Computed values

With r2SCAN+rVV10//rev-vdW-DF2, we obtain for the splitting of Ru(CH3)F4* into RuF4* and CH3* on the RuAl(100) surface with aluminum as the outermost layer (remark: this method puts whole depositions too far uphill) a reaction energy for separately adsorbed reactants and products of -0.22 eV.
Calculations on the reaction Ni(acac)* → Ni* + acac* on Al/Ni-terminated NiAl(110) precovered with 12.8 Al per nm² (0.94 nm² cell, acac: acetylacetonate) with optB88-vdW//rev-vdW-DF2 (remark: this method puts whole depositions too far uphill; an adsorbed state may be short-lived; the surface itself rearranges) yield a reaction energy for separately adsorbed reactants and products of -0.97 eV.
Calculations on the elementary step cyclo[C(CH<sub>2</sub>)CCHCHCH]* + O* -> cyclo[C(CH)CCHCHCH]* + OH* on the Pt(111) surface with r2SCAN+rVV10//rev-vdW-DF2 (remark: not checked against measurements) yield a reaction energy for separately adsorbed reactants and products of 0.43 eV.
With r2SCAN+rVV10//rev-vdW-DF2, we obtain for the reaction CoO(iPr-amd)* → CoO* + iPr-amd* on Co(0001) (iPr-amd: N,N'-diisopropylacetamidinate) (remark: this method puts whole depositions too far uphill) a reaction energy for separately adsorbed reactants and products of 0.65 eV.
With optB88-vdW//r2SCAN+rVV10, we obtain for the reaction HfCp(NMe2)3 → C11H22HfN3* + H* (by C-H scission; HfCp(NMe2)3 = (cyclopentadienyl)tris(dimethylamido)hafnium) at a full inhibitor layer of benzaldehyde (bound by benzaldehyde → C7H5O* + ½ H2; 2.5 per nm²) on clean Ru(0001) (slab cell with a surface area of 1.57 nm²) (remark: not checked against measurements; a product has no bond to the surface, and might desorb) a ΔE, separated reactants → adsorbed products of -0.26 eV.
Calculations on the reaction SiH4(g) → SiH3* + H* (dissociative adsorption) at the two atoms of one dimer (bare As and bare As) on bare GaAs(001)-c(4×4) (β structure) (site: central dimer of a block, cell area: 1.28 nm²) with HSE06-D3(BJ)//r2SCAN+rVV10 (remark: not checked against measurements; other bonds change too) yield an E(product) − E(separated reactants) of 0.49 eV.
Calculations on the reaction CoCp(CO)2* + H* → Co(CO)2* + CpH* on Co/Si-terminated CoSi(100) with RPBE//rev-vdW-DF2 (remark: this method puts whole depositions too far uphill) yield a reaction energy for separately adsorbed reactants and products of -0.46 eV.
With rev-vdW-DF2, we obtain for the reaction MoCp2* + O* → Mo(cyclo[CCHCHCHCH])(Cp)* + OH* on Mo(110) (remark: this method puts whole depositions too far uphill) a reaction energy for separately adsorbed reactants and products of 0.51 eV.
With ωB97M-V//r2SCAN+rVV10, we obtain for the reaction Hf(NMe2)4 → HfC8H24N4(H)* (in which the surface's O-H bond parts, with what it took from the surface in brackets; Hf(NMe2)4 = tetrakis(dimethylamido)hafnium) at a full inhibitor layer of trimethoxy(phenyl)silane (bound by SiPh(OMe)3 + H* → SiC8H11O2* + CH4O; 2.5 per nm²) on amorphous HfO2 with 6.7 OH per nm² (1.19 nm² cell) (remark: not checked against measurements; a product has no bond to the surface, and might desorb; a surface atom is drawn up, over an unknown barrier; one patch of a glass that a learned potential made) a ΔE, separated reactants → adsorbed products of 0.58 eV.
With r2SCAN+rVV10, we obtain for the reaction O-H* + HfCp2Cl2 → O-Hf(C5H5)2Cl* + HCl (HfCp2Cl2 = dichlorobis(cyclopentadienyl)hafnium) on amorphous MoO3 with 4.1 OH per nm² (a model of molybdenum's native oxide) (1.46 nm² cell) (remark: not checked against measurements; one patch of a glass that a learned potential made) a reaction energy from the separated reactants to the separated products of -0.56 eV.
With RPBE//rev-vdW-DF2, we obtain for the reaction AlH(Me-amd)* → Al(Me-amd)* + H* on Al/Co-terminated CoAl(110) (Me-amd: N,N'-dimethylacetamidinate) (remark: this method puts whole depositions too far uphill) a reaction energy for separately adsorbed reactants and products of -0.07 eV.
With RPBE//r2SCAN+rVV10, we obtain for the etch step *NbF4 + *F → NbF5(g) (the Nb is an adatom, and takes F from the terrace) on Nb(110) with 0.8 F/nm² on the terrace (A = 1.23 nm² per surface cell) (remark: not checked against measurements; other bonds change too) a ΔE to the separated products of 1.96 eV, a reaction energy excluding product desorption of 0.11 eV and a desorption energy of the volatile product of 1.85 eV.
Calculations on the surface step Al(CH<sub>3</sub>)<sub>2</sub>* + ScBr<sub>3</sub>* → Al(CH<sub>3</sub>)<sub>2</sub>Br* + ScBr<sub>2</sub>* on the Al/Sc-terminated (111) face of Al<sub>3</sub>Sc with RPBE//rev-vdW-DF2 (remark: this method puts whole depositions too far uphill) yield a reaction energy for separately adsorbed reactants and products of 0.82 eV.
Calculations on the reaction TiCl4* → TiCl3* + Cl* on Si/Ti-terminated C54-TiSi2(131) (axes a < b < c) with rev-vdW-DF2 (remark: this method puts whole depositions too far uphill) yield a reaction energy for separately adsorbed reactants and products of -1.00 eV.
With rev-vdW-DF2//r2SCAN+rVV10, we obtain for the reaction Cl* + H* → HCl(g) (recombinative desorption) at the two atoms of one dimer (Ge-Cl and Ge-H) on otherwise adsorbate-free Ge(001)-2×1 at +1.5% in-plane strain (lateral cell area of 2.64 nm²) (remark: not checked against measurements) a reaction energy including product desorption of 1.60 eV, a surface reaction energy excluding product desorption of 1.35 eV and a desorption energy of the gas-phase product of 0.25 eV.
With RPBE//r2SCAN+rVV10, we obtain for the etch step (*Ge)2SiF2 + H(g) → (*Ge)SiHF2 + *Ge• (H• breaking the Si-Ge back bond, from the Si side; once the site has reacted with 1 F2) on Si0.5Ge0.5(100)-(2×1), with one F on each dimer atom (at a site where one Si atom starts bonded to F at 1.58, F at 1.59, Ge at 2.37, Ge at 2.37 Å, 1.22 nm² cell) (remark: not checked against measurements; its electronic state is in doubt; one random arrangement of the alloy) an energy of the product relative to the separated reactants of -1.55 eV and a ΔE<sub>rxn</sub> (separated reactants → product, most favourable site found) of -1.61 eV.
Calculations on the reaction H2O* + O* → 2 OH* on Si-terminated MnP-type RhSi(011) (axes b < a < c) with rev-vdW-DF2 (remark: not checked against measurements) yield a reaction energy for separately adsorbed reactants and products of -1.93 eV.
With rev-vdW-DF2, we obtain for dissociation of adsorbed CH<sub>2</sub>C into adsorbed CHC and an adsorbed H atom on Si-terminated PtSi(011) (axes b < a < c) (remark: not checked against measurements; the surface itself rearranges) a reaction energy for separately adsorbed reactants and products of -0.18 eV.
Calculations on the reaction Ru(dmbd)(CO)3 → Ru(dmbd)(CO)2* + CO (Ru(dmbd)(CO)3 = tricarbonyl(2,3-dimethylbutadiene)ruthenium) at a full inhibitor layer of bis(dimethylamino)dimethylsilane (bound by SiMe2(NMe2)2 + H* → SiC4H12N* + C2H7N; 0.7 per nm²) on methylated a-SiO<sub>2</sub> slab modeling SiOCH, bearing 2.8 Si-CH<sub>3</sub> groups and 1.4 OH groups per nm² (slab cell with a surface area of 1.45 nm²) with rev-vdW-DF2//r2SCAN+rVV10 (remark: not checked against measurements; a spectator ligand has slipped on or left its metal; one patch of a glass that a learned potential made; the slab may have a lower form) yield a reaction energy from the separated reactants to the separated products of 2.40 eV.
With rev-vdW-DF2//r2SCAN+rVV10, we obtain for the etch step *WBr3 + *Br → WBr4(g) (the W is an adatom, and takes Br from the terrace) on W(110) with 3.5 Br/nm² on the terrace (A = 1.13 nm² per surface cell) (remark: not checked against measurements; its electronic state is in doubt; the initial surface has a lower form; the open-shell product is less sure) a ΔE to the separated products of 6.10 eV.
Calculations on the reaction CH3CH2CH3* → CH3CH2CH2* + H* on Ir(211) with optB88-vdW//rev-vdW-DF2 (remark: not checked against measurements) yield a reaction energy for separately adsorbed reactants and products of -0.65 eV.
With r2SCAN+rVV10//rev-vdW-DF2, we obtain for the reaction Al(C2H5)Cl2* → Al(C2H5)Cl* + Cl* on Al-terminated γ-TiAl(110) (remark: this method puts whole depositions too far uphill; the slab's lower magnetic state isn't used) a reaction energy for separately adsorbed reactants and products of 0.23 eV.
With optB88-vdW//rev-vdW-DF2, we obtain for SiF<sub>2</sub>I<sub>2</sub>_ads → SiF<sub>2</sub>I_ads + I_ads on silicon-terminated tetragonal WSi<sub>2</sub>(112) (remark: not checked against measurements) a reaction energy for separately adsorbed reactants and products of -1.50 eV.
With rev-vdW-DF2, we obtain for SiCl<sub>2</sub>I<sub>2</sub>(ads) → SiCl<sub>2</sub>I(ads) + I(ads) on Si-terminated CoSi<sub>2</sub>(111) (remark: not checked against measurements) a reaction energy for separately adsorbed reactants and products of -1.41 eV.
With PBE0-D3(BJ) on r2SCAN+rVV10 geometries, we obtain for the reaction Si-O + HF → Si-F + H-O of one molecule with one Si-O bond in glassy Hf<sub>2</sub>Si<sub>2</sub>O<sub>5</sub>N<sub>2</sub> (for one 1.62 Å Si–O bond selected for low transition-state energy, attacked Si coordinated by 3 O and 1 N, leaving O by 2 Si, Si–O–Si angle 132°) (remark: the same calculation in r2SCAN+rVV10 missed its lab check on reaction energies; a learned potential made the glass; other bonds change too; the search is unsure in glasses with a metal; the molecule splits at another bond first; the attacked bond doesn't fully break) an overall reaction energy from the free gas molecule and guest-free glass to the product (negative if downhill) of -0.86 eV.
Calculations on the reaction Ru(acac)2(CO)2* → Ru(CH3C(O)CC(CH3)O)(acac)(CO)2* + H* on Ru/Si-terminated CsCl-type RuSi(110) (acac: acetylacetonate) with optB88-vdW//rev-vdW-DF2 (remark: this method puts whole depositions too far uphill) yield a reaction energy for separately adsorbed reactants and products of -0.71 eV.
With r2SCAN on r2SCAN+rVV10 geometries, we obtain for the reaction Si-F + HCl → Si-Cl + HF of one molecule with one Si-F bond in FSG (SiOF) with 7 at.% F (modeled as Si<sub>36</sub>F<sub>8</sub>O<sub>68</sub>) (minimum over the sampled bonds of this type) (remark: the same calculation in r2SCAN+rVV10 missed its lab check on reaction energies; the glass is a bond-switching model) an E(reacted glass) + E(gas-phase by-product) − E(pristine glass) − E(gas-phase reactant) of 0.56 eV.
With r2SCAN+rVV10, we obtain for the etch step (*Si)2(*SiCl)Si• + HF(g) → (*Si)2(*SiCl)SiF + H(g) (the dangling bond taking F from HF) on Cl/Si(100)-(2×1) with Cl-Si-Si-Cl dimers (1.18 nm² slab model) (remark: not checked against measurements) a reaction energy from separated reactants to separated products of 0.20 eV.
Calculations on the reaction O-H* + Ru(EtCp)2 → O-Ru(EtCp)* + EtCpH (Ru(EtCp)2 = bis(ethylcyclopentadienyl)ruthenium) at a full inhibitor layer of ethanol (bound by EtOH + OH* → C2H5O* + H2O; 5.4 per nm²) on amorphous Al<sub>2</sub>O<sub>3</sub> with 7.2 OH/nm² (slab cell with a surface area of 1.11 nm²) with rev-vdW-DF2//r2SCAN+rVV10 (remark: not checked against measurements; one patch of a glass that a learned potential made; the slab has a lower form) yield a reaction energy from the separated reactants to the separated products of 2.83 eV.
Calculations on MoNF<sub>4</sub>* + H* → MoNF<sub>3</sub>* + HF* on the Mo/N-terminated β-Mo<sub>2</sub>N(001) surface with r2SCAN+rVV10//rev-vdW-DF2 (remark: this method puts whole depositions too far uphill) yield a reaction energy for separately adsorbed reactants and products of 0.91 eV.
Calculations on the etch step *TiCl3 + *Cl → TiCl4(g) (the Ti is an adatom, and takes Cl from the terrace) on Ti(0001) with 5.1 Cl/nm² on the terrace (A = 1.19 nm² per surface cell) with r2SCAN+rVV10 (remark: not checked against measurements; r2SCAN+rVV10's magnetism here may be an artefact) yield a ΔE to the separated products of 5.52 eV, a reaction energy excluding product desorption of 0.29 eV and a desorption energy of the volatile product of 5.23 eV.
Calculations on the reaction cyclo[CH2CH2CH2CH2CH2CH2CH2CH2]* → cyclo[CH2CH2CH2CH2CH2CH2CH2CH]* + H* on Al-terminated θ-CuAl2(001) with optB88-vdW//rev-vdW-DF2 (remark: not checked against measurements) yield a reaction energy for separately adsorbed reactants and products of 0.30 eV.